Simulation summary

Calculations on an O atom (neighbours Zn at 1.86 Å (which has 5 O), Ga at 1.88 Å (5 O), Zn at 1.94 Å (5 O)) in amorphous Ga-Zn oxide (Ga:Zn = 1:1) (defect-free, quenched sample 8, 1 eV broadening, energy scale calibrated to ZnO's measured peak) with r2SCAN with half a core hole (remark: such values missed their lab check; a learned potential made the glass) yield an O K-edge absorption threshold (taken at a cross-section of 0.25 Mb) of 532.30 eV, a centre of gravity of the oxygen K-edge X-ray absorption spectrum over 528–548 eV of 539.16 eV, an O K-edge XAS peak position (1st of 2 peaks) of 536.2 eV and an O K-edge absorption peak energy (2nd of 2 peaks) of 546.2 eV. Calculations on an O atom (of a hydroxyl; neighbours Ga at 1.92 Å (which has 4 O), Ga at 1.94 Å (5 O); H at 0.990 Å; 0.99 Å from the defect) at interstitial H (charge +1; as a hydroxyl; nearest metals Ga at 2.4 Å, Ga at 2.4 Å, Ga at 2.6 Å, Ga at 2.9 Å and Ga at 2.9 Å) in amorphous Ga-Zn oxide (Ga:Zn = 2:1) (1 eV broadening, energy scale calibrated to ZnO's measured peak) with LAK with a full core hole on r2SCAN geometries (remark: such values missed their lab check; a learned potential made the glass; includes a lasting rearrangement of the glass) yield an O K-edge absorption threshold (taken at a cross-section of 0.25 Mb) of 534.30 eV, a centre of gravity of the oxygen K-edge X-ray absorption spectrum over 528–548 eV of 539.62 eV and an O K-edge NEXAFS peak energy (sole peak) of 538.9 eV. With r2SCAN with a full core hole, we obtain for an O atom (neighbours Ga at 1.86 Å (which has 4 O), In at 2.03 Å (4 O), Zn at 2.07 Å (4 O); 2.88 Å from the defect) at an O vacancy (charge +2; the missing O was bonded to 4 In; nearest metals In at 2.2 Å, In at 2.5 Å, In at 2.6 Å, In at 2.7 Å and In at 3.1 Å) in amorphous In-Ga-Zn oxide (In:Ga:Zn = 3:1:1) (1 eV broadening, energy scale calibrated to ZnO's measured peak) (remark: such values missed their lab check; a learned potential made the glass) an O K-edge absorption threshold (taken at a cross-section of 0.25 Mb) of 530.79 eV, a centre of gravity of the oxygen K-edge X-ray absorption spectrum over 528–548 eV of 538.43 eV, an O K-edge XAS peak position (1st of 4 peaks) of 531.0 eV, an O K-edge absorption peak energy (2nd of 4 peaks) of 535.4 eV, an oxygen K-edge NEXAFS peak position (3rd peak out of 4) of 538.8 eV and an energy position of peak 4 of 4 in the O K-edge X-ray absorption near-edge structure of 541.5 eV. With r2SCAN with a full core hole, we obtain for a random O atom in amorphous In-Zn-O with In:Zn = 2:1 (defect-free) (remark: such values missed their lab check; a learned potential made the glass) an onset energy E_onset of the O K absorption edge at 0.25 Mb (average of the 10 sites with a first coordination shell of 3 In, 1 eV broadening, calibrated against the measured ZnO peak) of 531.32 eV, a mean E_onset at the O K edge (26 sites bonded to 3 In + 1 Zn, threshold 0.25 Mb, broadening 1 eV, calibrated to expt. ZnO peak) of 531.61 eV, an onset energy E_onset of the O K absorption edge at 0.25 Mb (average of the 9 sites with a first coordination shell of 4 In, 1 eV broadening, calibrated against the measured ZnO peak) of 531.57 eV, a mean E_onset at the O K edge (4 sites bonded to 1 In + 3 Zn, threshold 0.25 Mb, broadening 1 eV, calibrated to expt. ZnO peak) of 531.90 eV, a spectral center of mass of the oxygen K-edge XAS within 528–548 eV, after 1 eV broadening and alignment to the measured ZnO peak, mean over 64 sites of 538.32 eV and a normalized first moment of the O K-edge XAS over 528–548 eV (1 eV broadening, energy axis aligned to the experimental ZnO peak, lowest of 64 sites) of 537.73 eV. Calculations on an O atom (of a hydroxyl; neighbours Ga at 2.02 Å (which has 5 O), Ga at 2.15 Å (5 O), In at 2.32 Å (6 O); H at 0.991 Å; 0.99 Å from the defect) at interstitial H (charge +1; as a hydroxyl; nearest metals Ga at 2.5 Å, Ga at 2.6 Å, In at 2.8 Å, Ga at 2.8 Å and Ga at 2.8 Å) in amorphous In-Ga-O with In:Ga = 1:5 (1 eV broadening, energy scale calibrated to ZnO's measured peak) with LAK with a full core hole on r2SCAN geometries (remark: such values missed their lab check; a learned potential made the glass; includes a lasting rearrangement of the glass) yield an O K-edge absorption threshold (taken at a cross-section of 0.25 Mb) of 533.78 eV, a centre of gravity of the oxygen K-edge X-ray absorption spectrum over 528–548 eV of 539.65 eV, an O K-edge XAS peak position (1st of 2 peaks) of 536.6 eV and an O K-edge absorption peak energy (2nd of 2 peaks) of 540.0 eV. With LAK with a full core hole on r2SCAN geometries, we obtain for an O atom (neighbours Zn at 2.00 Å (which has 4 O), Zn at 2.01 Å (4 O), Zn at 2.05 Å (4 O), Zn at 2.06 Å (4 O); 2.86 Å from the defect) at an O vacancy (charge +2; the missing O was bonded to 1 Ga and 3 Zn; nearest metals Zn at 2.2 Å, Zn at 2.4 Å, Zn at 2.8 Å, Ga at 2.9 Å and Ga at 3.1 Å) in amorphous Ga-Zn oxide (Ga:Zn = 1:5) (1 eV broadening, energy scale calibrated to ZnO's measured peak) (remark: such values missed their lab check; a learned potential made the glass; includes a lasting rearrangement of the glass) an O K-edge absorption threshold (taken at a cross-section of 0.25 Mb) of 531.33 eV, a centre of gravity of the oxygen K-edge X-ray absorption spectrum over 528–548 eV of 538.25 eV, an O K-edge XAS peak position (1st of 3 peaks) of 532.3 eV, an O K-edge absorption peak energy (2nd of 3 peaks) of 535.2 eV and an oxygen K-edge NEXAFS peak position (3rd peak out of 3) of 542.0 eV. Calculations on an O atom (neighbours Ga at 1.84 Å (which has 4 O), Ga at 1.86 Å (4 O), Zn at 2.01 Å (4 O); 2.18 Å from the defect) at an O vacancy (charge +2; the missing O was bonded to 2 Ga and 1 Zn; nearest metals Ga at 2.0 Å, Ga at 2.3 Å, Ga at 2.6 Å, Zn at 2.7 Å and In at 3.4 Å) in a-InGaZnO (In:Ga:Zn = 1:4:1) (1 eV broadening, energy scale calibrated to ZnO's measured peak) with r2SCAN with a full core hole (remark: such values missed their lab check; a learned potential made the glass; includes a lasting rearrangement of the glass) yield an O K-edge absorption threshold (taken at a cross-section of 0.25 Mb) of 532.49 eV, a centre of gravity of the oxygen K-edge X-ray absorption spectrum over 528–548 eV of 538.82 eV, an O K-edge XAS peak position (1st of 2 peaks) of 535.1 eV and an O K-edge absorption peak energy (2nd of 2 peaks) of 538.3 eV. With r2SCAN with half a core hole, we obtain for an O atom (neighbours Ga at 1.83 Å (which has 4 O), In at 2.09 Å (5 O), In at 2.19 Å (5 O)) in underdense amorphous InGaZnO4 of density 5.53 g/cm³ (defect-free, quenched sample 5, 1 eV broadening, energy scale calibrated to ZnO's measured peak) (remark: such values missed their lab check; a learned potential made the glass) an O K-edge absorption threshold (taken at a cross-section of 0.25 Mb) of 531.64 eV, a centre of gravity of the oxygen K-edge X-ray absorption spectrum over 528–548 eV of 538.76 eV, an O K-edge XAS peak position (1st of 3 peaks) of 533.5 eV, an O K-edge absorption peak energy (2nd of 3 peaks) of 537.8 eV and an oxygen K-edge NEXAFS peak position (3rd peak out of 3) of 544.9 eV. With r2SCAN with half a core hole, we obtain for an O atom (neighbours Ga at 1.85 Å (which has 4 O), In at 2.08 Å (6 O), In at 2.16 Å (6 O)) in amorphous In-Ga-O with In:Ga = 3:1 (defect-free, quenched sample 6, 1 eV broadening, energy scale calibrated to ZnO's measured peak) (remark: such values missed their lab check; a learned potential made the glass) an O K-edge absorption threshold (taken at a cross-section of 0.25 Mb) of 531.91 eV, a centre of gravity of the oxygen K-edge X-ray absorption spectrum over 528–548 eV of 538.71 eV, an O K-edge XAS peak position (1st of 2 peaks) of 533.9 eV and an O K-edge absorption peak energy (2nd of 2 peaks) of 538.5 eV. With r2SCAN with a full core hole, we obtain for an O atom (neighbours Zn at 1.94 Å (which has 4 O), Zn at 2.03 Å (4 O), In at 2.10 Å (6 O), Zn at 2.13 Å (4 O)) in a-InGaZnO (In:Ga:Zn = 2:1:3) (defect-free, quenched sample 2, 1 eV broadening, energy scale calibrated to ZnO's measured peak) (remark: such values missed their lab check; a learned potential made the glass) an O K-edge absorption threshold (taken at a cross-section of 0.25 Mb) of 531.88 eV, a centre of gravity of the oxygen K-edge X-ray absorption spectrum over 528–548 eV of 538.32 eV and an O K-edge NEXAFS peak energy (sole peak) of 535.0 eV. With r2SCAN with half a core hole, we obtain for an O atom (neighbours In at 2.07 Å (which has 6 O), In at 2.09 Å (6 O), In at 2.13 Å (6 O)) in amorphous In-Ga-O with In:Ga = 2:1 (defect-free, quenched sample 7, 1 eV broadening, energy scale calibrated to ZnO's measured peak) (remark: such values missed their lab check; a learned potential made the glass) an O K-edge absorption threshold (taken at a cross-section of 0.25 Mb) of 531.37 eV, a centre of gravity of the oxygen K-edge X-ray absorption spectrum over 528–548 eV of 538.68 eV, an O K-edge XAS peak position (1st of 4 peaks) of 533.5 eV, an O K-edge absorption peak energy (2nd of 4 peaks) of 536.0 eV, an oxygen K-edge NEXAFS peak position (3rd peak out of 4) of 538.5 eV and an energy position of peak 4 of 4 in the O K-edge X-ray absorption near-edge structure of 545.7 eV. With LAK with a full core hole on r2SCAN geometries, we obtain for an O atom (neighbours In at 2.04 Å (which has 5 O), In at 2.12 Å (5 O), In at 2.27 Å (6 O); 3.03 Å from the defect) at an O vacancy (charge +2; the missing O was bonded to 4 In; nearest metals In at 2.6 Å, In at 2.7 Å, In at 2.7 Å, In at 2.8 Å and Zn at 3.4 Å) in amorphous In-Zn oxide (In:Zn = 1:1) (1 eV broadening, energy scale calibrated to ZnO's measured peak) (remark: such values missed their lab check; a learned potential made the glass; includes a lasting rearrangement of the glass) an O K-edge absorption threshold (taken at a cross-section of 0.25 Mb) of 530.97 eV, a centre of gravity of the oxygen K-edge X-ray absorption spectrum over 528–548 eV of 538.18 eV, an O K-edge XAS peak position (1st of 3 peaks) of 532.4 eV, an O K-edge absorption peak energy (2nd of 3 peaks) of 535.5 eV and an oxygen K-edge NEXAFS peak position (3rd peak out of 3) of 537.6 eV. With r2SCAN with a full core hole, we obtain for an O atom (neighbours Ga at 1.81 Å (which has 4 O), Zn at 1.96 Å (4 O), Zn at 2.13 Å (6 O)) in amorphous Ga-Zn-O with Ga:Zn = 5:1 (defect-free, quenched sample 5, 1 eV broadening, energy scale calibrated to ZnO's measured peak) (remark: such values missed their lab check; a learned potential made the glass) an O K-edge absorption threshold (taken at a cross-section of 0.25 Mb) of 531.57 eV, a centre of gravity of the oxygen K-edge X-ray absorption spectrum over 528–548 eV of 538.13 eV, an O K-edge XAS peak position (1st of 4 peaks) of 533.9 eV, an O K-edge absorption peak energy (2nd of 4 peaks) of 536.2 eV, an oxygen K-edge NEXAFS peak position (3rd peak out of 4) of 539.8 eV and an energy position of peak 4 of 4 in the O K-edge X-ray absorption near-edge structure of 546.1 eV. With LAK with a full core hole on r2SCAN geometries, we obtain for an O atom (neighbours Ga at 1.88 Å (which has 4 O), Ga at 1.96 Å (4 O), Zn at 2.15 Å (3 O), In at 2.16 Å (5 O); 2.33 Å from the defect) at an O vacancy (charge 0; the missing O was bonded to 2 In, 1 Ga and 1 Zn; nearest metals Zn at 1.7 Å, Ga at 2.0 Å, In at 2.4 Å, In at 2.6 Å and Ga at 3.2 Å) in a-InGaZnO (In:Ga:Zn = 4:1:1) (1 eV broadening, energy scale calibrated to ZnO's measured peak) (remark: such values missed their lab check; a learned potential made the glass) an O K-edge absorption threshold (taken at a cross-section of 0.25 Mb) of 532.33 eV, a centre of gravity of the oxygen K-edge X-ray absorption spectrum over 528–548 eV of 538.56 eV, an O K-edge XAS peak position (1st of 3 peaks) of 536.5 eV, an O K-edge absorption peak energy (2nd of 3 peaks) of 538.2 eV and an oxygen K-edge NEXAFS peak position (3rd peak out of 3) of 544.8 eV. With r2SCAN with a full core hole, we obtain for an O atom (neighbours Zn at 1.93 Å (which has 4 O), Zn at 1.97 Å (4 O), In at 2.08 Å (5 O)) in amorphous In-Zn oxide (In:Zn = 1:5) (defect-free, quenched sample 1, 1 eV broadening, energy scale calibrated to ZnO's measured peak) (remark: such values missed their lab check; a learned potential made the glass) an O K-edge absorption threshold (taken at a cross-section of 0.25 Mb) of 531.22 eV, a centre of gravity of the oxygen K-edge X-ray absorption spectrum over 528–548 eV of 538.39 eV, an O K-edge XAS peak position (1st of 2 peaks) of 534.6 eV and an O K-edge absorption peak energy (2nd of 2 peaks) of 547.3 eV. Calculations on an O atom (neighbours In at 2.03 Å (which has 5 O), In at 2.07 Å (6 O), In at 2.17 Å (6 O)) in amorphous In2O3 (defect-free, quenched sample 7, 1 eV broadening, energy scale calibrated to ZnO's measured peak) with r2SCAN with a full core hole (remark: such values missed their lab check; a learned potential made the glass) yield an O K-edge absorption threshold (taken at a cross-section of 0.25 Mb) of 531.20 eV, a centre of gravity of the oxygen K-edge X-ray absorption spectrum over 528–548 eV of 538.27 eV, an O K-edge XAS peak position (1st of 3 peaks) of 533.2 eV, an O K-edge absorption peak energy (2nd of 3 peaks) of 538.5 eV and an oxygen K-edge NEXAFS peak position (3rd peak out of 3) of 542.1 eV. With LAK with a full core hole on r2SCAN geometries, we obtain for an O atom (neighbours Ga at 1.96 Å (which has 4 O), Ga at 1.98 Å (4 O), Zn at 1.98 Å (4 O), Zn at 2.24 Å (4 O); 2.81 Å from the defect) at an O vacancy (charge +2; the missing O was bonded to 2 Ga and 2 Zn; nearest metals Zn at 2.1 Å, Ga at 2.5 Å, Zn at 2.5 Å, Ga at 3.3 Å and Ga at 3.3 Å) in a-InGaZnO (In:Ga:Zn = 1:3:6) (1 eV broadening, energy scale calibrated to ZnO's measured peak) (remark: such values missed their lab check; a learned potential made the glass; includes a lasting rearrangement of the glass) an O K-edge absorption threshold (taken at a cross-section of 0.25 Mb) of 532.30 eV, a centre of gravity of the oxygen K-edge X-ray absorption spectrum over 528–548 eV of 538.45 eV, an O K-edge XAS peak position (1st of 3 peaks) of 534.0 eV, an O K-edge absorption peak energy (2nd of 3 peaks) of 537.5 eV and an oxygen K-edge NEXAFS peak position (3rd peak out of 3) of 545.5 eV. With LAK with a full core hole on r2SCAN geometries, we obtain for an O atom (neighbours Ga at 1.85 Å (which has 5 O), Ga at 2.04 Å (5 O), Zn at 2.05 Å (5 O), In at 2.15 Å (6 O)) in a-InGaZnO (In:Ga:Zn = 3:2:1) (defect-free, quenched sample 4, 1 eV broadening, energy scale calibrated to ZnO's measured peak) (remark: such values missed their lab check; a learned potential made the glass) an O K-edge absorption threshold (taken at a cross-section of 0.25 Mb) of 532.64 eV, a centre of gravity of the oxygen K-edge X-ray absorption spectrum over 528–548 eV of 538.84 eV, an O K-edge XAS peak position (1st of 3 peaks) of 535.1 eV, an O K-edge absorption peak energy (2nd of 3 peaks) of 537.7 eV and an oxygen K-edge NEXAFS peak position (3rd peak out of 3) of 540.1 eV. With r2SCAN with half a core hole, we obtain for an O atom (neighbours Ga at 1.82 Å (which has 4 O), Ga at 1.91 Å (4 O), Ga at 2.00 Å (5 O)) in amorphous Ga2O3 (defect-free, quenched sample 5, 1 eV broadening, energy scale calibrated to ZnO's measured peak) (remark: such values missed their lab check; a learned potential made the glass) an O K-edge absorption threshold (taken at a cross-section of 0.25 Mb) of 532.52 eV, a centre of gravity of the oxygen K-edge X-ray absorption spectrum over 528–548 eV of 539.36 eV, an O K-edge XAS peak position (1st of 3 peaks) of 534.3 eV, an O K-edge absorption peak energy (2nd of 3 peaks) of 537.9 eV and an oxygen K-edge NEXAFS peak position (3rd peak out of 3) of 542.2 eV. With LAK with a full core hole on r2SCAN geometries, we obtain for an O atom (of a hydroxyl; neighbours Ga at 1.88 Å (which has 5 O), In at 2.59 Å (6 O); H at 0.968 Å; 0.97 Å from the defect) at interstitial H (charge +1; as a hydroxyl; nearest metals Ga at 2.4 Å, Zn at 2.6 Å, In at 3.0 Å, Ga at 3.1 Å and Zn at 3.3 Å) in a-InGaZnO (In:Ga:Zn = 1:3:2) (1 eV broadening, energy scale calibrated to ZnO's measured peak) (remark: such values missed their lab check; a learned potential made the glass) an O K-edge absorption threshold (taken at a cross-section of 0.25 Mb) of 532.87 eV, a centre of gravity of the oxygen K-edge X-ray absorption spectrum over 528–548 eV of 538.88 eV, an O K-edge XAS peak position (1st of 3 peaks) of 536.0 eV, an O K-edge absorption peak energy (2nd of 3 peaks) of 538.3 eV and an oxygen K-edge NEXAFS peak position (3rd peak out of 3) of 547.0 eV. Calculations on an O atom (neighbours In at 2.08 Å (which has 6 O), In at 2.09 Å (5 O), Zn at 2.15 Å (5 O), Zn at 2.36 Å (5 O)) in amorphous In-Zn-O with In:Zn = 5:1 (defect-free, quenched sample 3, 1 eV broadening, energy scale calibrated to ZnO's measured peak) with LAK with a full core hole on r2SCAN geometries (remark: such values missed their lab check; a learned potential made the glass) yield an O K-edge absorption threshold (taken at a cross-section of 0.25 Mb) of 531.25 eV, a centre of gravity of the oxygen K-edge X-ray absorption spectrum over 528–548 eV of 538.27 eV, an O K-edge XAS peak position (1st of 3 peaks) of 533.0 eV, an O K-edge absorption peak energy (2nd of 3 peaks) of 534.4 eV and an oxygen K-edge NEXAFS peak position (3rd peak out of 3) of 546.1 eV. With LAK with a full core hole on r2SCAN geometries, we obtain for the mean spectrum of 8 random O atoms in amorphous In-Zn-O with In:Zn = 1:2 (defect-free, quenched sample 5, 1 eV broadening, energy scale calibrated to ZnO's measured peak) (remark: such values missed their lab check; a learned potential made the glass) an O K-edge absorption threshold (taken at a cross-section of 0.25 Mb) of 531.49 eV, a centre of gravity of the oxygen K-edge X-ray absorption spectrum over 528–548 eV of 538.36 eV, an O K-edge XAS peak position (1st of 2 peaks) of 533.8 eV and an O K-edge absorption peak energy (2nd of 2 peaks) of 537.9 eV. Calculations on an O atom (neighbours Ga at 1.95 Å (which has 5 O), Zn at 1.96 Å (4 O), Zn at 2.00 Å (4 O), In at 2.10 Å (4 O)) in a-InGaZnO (In:Ga:Zn = 2:1:2) (defect-free, quenched sample 7, 1 eV broadening, energy scale calibrated to ZnO's measured peak) with LAK with a full core hole on r2SCAN geometries (remark: such values missed their lab check; a learned potential made the glass) yield an O K-edge absorption threshold (taken at a cross-section of 0.25 Mb) of 532.13 eV, a centre of gravity of the oxygen K-edge X-ray absorption spectrum over 528–548 eV of 538.66 eV, an O K-edge XAS peak position (1st of 2 peaks) of 535.3 eV and an O K-edge absorption peak energy (2nd of 2 peaks) of 538.8 eV. With r2SCAN with half a core hole, we obtain for an O atom (neighbours In at 2.16 Å (which has 5 O), In at 2.18 Å (5 O), Zn at 2.22 Å (5 O), In at 2.29 Å (6 O); 2.15 Å from the defect) at an O vacancy (charge +2; the missing O was bonded to 2 In and 1 Zn; nearest metals Zn at 1.7 Å, In at 2.5 Å, In at 2.6 Å, In at 3.4 Å and In at 3.5 Å) in a-InGaZnO (In:Ga:Zn = 10:1:1) (1 eV broadening, energy scale calibrated to ZnO's measured peak) (remark: such values missed their lab check; a learned potential made the glass) an O K-edge absorption threshold (taken at a cross-section of 0.25 Mb) of 530.95 eV, a centre of gravity of the oxygen K-edge X-ray absorption spectrum over 528–548 eV of 537.97 eV, an O K-edge XAS peak position (1st of 2 peaks) of 533.7 eV and an O K-edge absorption peak energy (2nd of 2 peaks) of 537.3 eV.